Computed values

- HCOO/Ru(10-11), cell cross-section 0.93 nm^2: r2SCAN+rVV10//rev-vdW-DF2 average formation energy ΔE_form per adsorbed species at 1.1 adsorbates/nm², with gaseous H₂O, CH₄ and H₂ as references 0.62 eV, average formation energy ΔE_form per adsorbed species at 2.2 adsorbates/nm², with gaseous H₂O, CH₄ and H₂ as references 0.62 eV, average formation energy ΔE_form per adsorbed species at 3.2 adsorbates/nm², with gaseous H₂O, CH₄ and H₂ as references 0.61 eV, average formation energy ΔE_form per adsorbed species at 4.3 adsorbates/nm², with gaseous H₂O, CH₄ and H₂ as references 0.59 eV, average formation energy ΔE_form per adsorbed species at 5.4 adsorbates/nm², with gaseous H₂O, CH₄ and H₂ as references 0.62 eV, average formation energy ΔE_form per adsorbed species at 6.5 adsorbates/nm², with gaseous H₂O, CH₄ and H₂ as references 0.63 eV
- β-Si₃N₄(0001) terminated with 6.0 NH₂ and 6.0 NH groups per nm², reaction N-H* + WF6 → N-WF5* + HF (first ligand exchange), periodic surface cell, 1.50 nm²: transition-state theory on r2SCAN+rVV10 (remark: this method missed its lab check on barriers; other bonds change too) log10 of the reaction rate per free site in s⁻¹ from the gas at 1 Torr and 200 °C 1.0, log10 of the reaction rate per free site in s⁻¹ from the gas at 1 Torr and 300 °C 0.9, log10 of the reaction rate per free site in s⁻¹ from the gas at 1 Torr and 400 °C 0.9, log10(k/s⁻¹) from the adsorbed state at 100 °C 0.3, log10(k/s⁻¹) from the adsorbed state at 200 °C 3.0, log10(k/s⁻¹) from the adsorbed state at 300 °C 4.8
- CH₃C(O)CHCCH/IrAl(110) with mixed Al/Ir termination: optB88-vdW//rev-vdW-DF2 (remark: the same calculation in rev-vdW-DF2 missed its lab check) formation energy E_f with respect to gaseous CH₄, H₂O and H₂ 4.52 eV
- rhodium aluminide in Pm-3m, bound N–vacancy pair, with the vacancy on the Al site,, N coordination: 4 Al + 1 Rh, one Rh atom shifted from Rh site to Al site: r2SCAN+rVV10 on rescaled r2SCAN geometries (remark: not checked against measurements) Eb of interstitial N to the vacancy (no ZPE, Eb > 0 for attraction) 0.21 eV, Eb(N–vacancy) for interstitial N (positive = bound, incl. r²SCAN ZPE) 0.21 eV
- reactant complex of the gas-phase abstraction Ru(PhEt)(chd) + OH → Ru(cyclo[CH2CHCHCHCHCH])(PhEt) + H2O, doublet; PhEt: ethylbenzene, chd: 1,3-cyclohexadiene: ωB97X-D3(BJ) r(C–H) of the scissile bond 1.10 angstrom, C-H MBO (bond broken on reaction) 0.92, r(O–H) for the bond made in the reaction 2.52 angstrom, MBO of the O–H bond that forms in the reaction 0.00
- adsorbed CH₂CCHCH on Rh(111): optB88-vdW//rev-vdW-DF2 (remark: the same calculation in rev-vdW-DF2 missed its lab check) formation energy (reference species: CH₄(g), H₂(g)) 3.48 eV
- single Cl-for-O substitution in amorphous-phase InGaZnO₄, at an O site originally bonded to In at 2.06 Å, Zn at 2.16 Å, In at 2.21 Å, In at 2.24 Å, Fermi level at the conduction band minimum, against ½Cl2 and ½O2: DD-PBE0 (remark: a learned potential made the glass; not checked against measurements; one site in one model; the ion has left its site, so it's more like an interstitial near a neutral vacancy; includes a lasting rearrangement of the glass) E^f (q = -1) 2.25 eV
- 0.50 ML O/W(110) in the (2×1) phase (3-fold hollow sites), reaction BuSH → SBu* + H* (by S-H scission, on the surface's metal atoms; BuSH = butanethiol), in-plane cell area 1.13 nm², pressure of the gas 10 Pa: transition-state theory on r2SCAN+rVV10 (remark: this method missed its lab check on sticking probabilities) Arrhenius activation energy referenced to the adsorbed state at 250 °C 0.25 eV, log10 of the attempt frequency for reaction from the adsorbed state in s⁻¹ at 250 °C 12.8, log10 of the forward rate constant from the adsorbed state (s⁻¹) at 250 °C 10.3, common logarithm of the rate coefficient for the reverse process (per second) at 250 °C -2.7, log10 γ (γ = reaction probability per collision) at 250 °C 0.0